We ran optB88-vdW//r²SCAN+rVV10 on the reaction O-[C3H9Si]* + Ru(EtCp)2 → O-Ru(EtCp)* + [C3H9Si]EtCp (Ru(EtCp)2 = bis(ethylcyclopentadienyl)ruthenium) at a full inhibitor layer of (dimethylamino)trimethylsilane (bound by SiMe3(NMe2) + H* → SiC3H9* + C2H7N; 2.5 per nm²) on amorphous HfO₂ surface with an OH density of 6.7 nm⁻² (slab cell with a surface area of 1.19 nm²) (remark: not checked against measurements; from a constrained structure, not a true saddle; one patch of a glass that a learned potential made) and found that its ETS relative to the separated reactants is 3.83 eV and its activation energy from the adsorbed state is 5.00 eV.
We ran LC-ωPBE-D3(BJ)/SMD//B3LYP-D4 on the HF-aided aqueous reaction of water with the SiO₂ model cluster Si(OH)₃-OSi(OH)₃ that breaks the Si–O bond (3 additional explicit water molecules, 1 M etchant, associative pathway, not the lowest path found) (remark: this method missed its lab check) and found that its maximum Gibbs energy rise from the reactants or any minimum to a later transition state at 25 °C is 89.7 kJ/mol.
When the elementary step TiBr₄* + AlH₃* → AlH₃Br* + TiBr₃* on the Al-terminated (110) surface of γ-TiAl is calculated with r²SCAN+rVV10//rev-vdW-DF2 (remark: the same calculation in rev-vdW-DF2 missed its lab check; a lower path, on which other bonds change too, may exist; the slab's lower magnetic state isn't used), the energy barrier measured from the isolated adsorbed reactants is 1.14 eV.
When a shorted FeCAP made of (001)-oriented Pca21 Hf₀.₅Zr₀.₅O₂ and (100)-oriented, oxygen-terminated IrO₂ electrodes (4 cation planes thick, ordered alloy, rutile IrO2 strained to fit the film, abrupt single-domain model, polarization counted from cubic fluorite, polarity named as it started, at the interface that the polarization points toward) is calculated with r²SCAN+rVV10 (remark: not checked against measurements; the film distorted out of its phase; the film reconstructed here), the area-normalised count of contacts from film zirconium to electrode oxygen is 6.3 per nm², the length of the shortest contact between zirconium in the film and oxygen in the electrode is 2.10 Å, the mean interfacial bond length between film Zr and electrode O is 2.36 Å, the area-normalised count of contacts from film hafnium to electrode iridium is 6.3 per nm², the length of the shortest contact between hafnium in the film and iridium in the electrode is 2.70 Å and the mean interfacial bond length between film Hf and electrode Ir is 3.26 Å.
We ran rev-vdW-DF2 on SiHI(ads) → SiH(ads) + I(ads) on Si-terminated RhSi(011) (MnP type, axes b < a < c) and found that its d(Si–I) at the transition state for the bond being cleaved is 3.33 Å, its rigid-slab imaginary frequency at the first-order saddle point, given as a positive number is 135 cm⁻¹, its net Bader charge of the adsorbate at the transition state is 0.24 e and its ΔZPE‡ (forward) is -0.03 eV.
When the reaction Hf* + 4 Hhfac(g) → Hf vacancy holding 4 H + Hf(hfac)4(g) at a top Hf atom (originally bonded to 6 O) on m-HfO₂(1̄11), clean surface (A = 1.31 nm² per surface cell) is calculated with rev-vdW-DF2//r²SCAN+rVV10 (remark: r2SCAN+rVV10 missed its lab check on which materials etch), the overall reaction energy, normalized per atom removed is -2.74 eV.
We ran harmonic transition-state theory on rev-vdW-DF2 on the loss of one F atom from adsorbed CF₂ to the Ir(111) surface, leaving CF* and F* (remark: this method missed its lab check on barriers) and found that its lg(k_fwd/s⁻¹) at 200 °C is 9.4, its lg(k_fwd/s⁻¹) at 300 °C is 10.0, its lg(k_fwd/s⁻¹) at 400 °C is 10.4 and its log10 of the reverse rate constant in s⁻¹ at 300 °C, per site at unit coverages is 4.6.
When Ge–N bond cleavage in Ge(OH)₃-NH₂ (a cluster model of an oxidized germanium nitride surface) by HF in aqueous solution (1 M etchant, 3 more waters treated explicitly, associative channel) is calculated with ωB97M-V/SMD//B3LYP-D4 (remark: this method missed its lab check; a structure keeps a stray imaginary mode), the electronic energy ΔE of the second TS (rupture of the Ge–N bond) measured from the separated reactants is -59.1 kJ/mol.
When an interstitial copper atom (Cuᵢ) in cubic NW [Pm3̄m] is calculated with optB86b-vdW on r²SCAN geometries (remark: not checked against measurements), the solution energy of Cu relative to bulk Cu is 2.41 eV.
When single hafnium adatom on suspended monolayer PtSe₂ (1T polytype) without defects (at the transition state for crossing the sheet) is calculated with r²SCAN+rVV10, the distortion energy of the sheet is 5.66 eV.
When a Ga atom (bonded to 4 O; 2.05 Å from the defect) at an O vacancy (charge +2; the missing O was bonded to 2 In, 1 Ga and 1 Zn; nearest metals Ga at 2.1 Å, In at 2.4 Å, Zn at 2.6 Å, In at 2.8 Å and Zn at 3.2 Å) in amorphous form of InGaZnO₄ is calculated with LAK on r²SCAN geometries (remark: such values missed their lab check; a learned potential made the glass; includes a lasting rearrangement of the glass), the ⁷¹Ga quadrupolar coupling constant C_Q is 18.9 MHz.
We ran DD-PBE0 on an intact H₂ molecule in the interstitial space of amorphous In–Ga–Zn oxide (In/Ga/Zn = 3/1/2) (averaged over sites adjacent to voids, EF at the CBM, relative to H₂ gas) (remark: a learned potential made the glass; not checked against measurements) and found that its formation energy of intact H₂ in charge state 0 is 0.22 eV.